Simulation summary

Formula	Symmetry	System	Functional	Remark	Result
GePdTi	No. 216	-	PBEsol+DMFT	-	largest persistent d-electron local moment in the paramagnet 0.000 μ_B; largest unscreened (instantaneous) d-shell local moment 1.604 μ_B
Cd4SnS4Te	R3m	-	PBEsol	without LO-TO splitting	top zone-centre optical mode 247 cm-1
C<sub>4</sub>HfNb<sub>2</sub>Ta	No. 156	-	PET-OMat-S (machine-learned potential)	without LO-TO splitting	top zone-centre optical mode 601 cm-1
AsCsNa<sub>2</sub>	No. 225	-	HSE06	-	volume 28.8 Å3/atom
CoSiTa<sub>4</sub>	No. 97	-	r2SCAN	-	ΔE<sub>f</sub> -0.43 eV atom⁻¹
Br<sub>6</sub>Pb<sub>2</sub>Sn	No. 166	pressure: 2 GPa	HSE06	-	calculated VBM–CBM gap 2.74 eV
Rb2ScInI4Br2	P-1	-	PBEsol	without LO-TO splitting	top zone-centre optical mode 238 cm-1
HfNb<sub>3</sub>	No. 123	-	OFR2	-	volume 18.5 Å3/atom
Ga<sub>2</sub>I<sub>6</sub>Sn	No. 146	-	SCAN+rVV10	-	directionally averaged hole effective mass (harmonic mean) 1.230 m0
ordered In<sub>1.5</sub>Ga<sub>1.5</sub>As<sub>2</sub>Bi	No. 156	-	PET-MAD-S 1.6 (machine-learned potential)	-	volume 28.6 Å3/atom
Ba<sub>2</sub>CCl<sub>2</sub>N<sub>2</sub>	No. 12	-	r2SCAN	-	D<sub>calc</sub> 3.669 g cm⁻³; average nearest-neighbour interatomic distance 2.225 Å; a 10.02 Å; b 4.589 Å; lattice parameter c 7.647 Å; conventional-cell β 97.14 °
ZrHfRu2	Fm-3m	on the lattice of ZrNbRu2	HISS	-	electronic density of states near the Fermi level (within about 0.2 eV) 0.155 states/eV per atom; Fermi velocity averaged over the Fermi surface 4.628 10⁵ m/s
PdPt<sub>4</sub>	No. 166	-	r2SCAN	-	min. optical phonon freq. at Γ (imag. as negative) 37.42 cm-1
LiO<sub>2</sub>Sc	No. 166	-	LDA	-	ΔE<sub>f</sub> -3.14 eV atom⁻¹
CoIrSc<sub>2</sub>	No. 225	-	r2SCAN	-	net spin moment 0.11 Bohr magnetons per atom
chalcopyrite As<sub>2</sub>CdGe	No. 122	+3% [110] uniaxial strain	AM05	-	elastic strain energy 5.011 meV per atom; uniaxial stress (tension positive) 2.122 GPa